Compound	Space group	System	Method	E_vac − EF [eV]
Y3Ag8	-	(001)-oriented slab, ~11 Å thick ({210} of the parent cubic lattice)	HSE	3.93
Ta4W3Mo4	C2/m, #12	(110) surface plane, 8.9 Å thick	DFT-LDA	4.38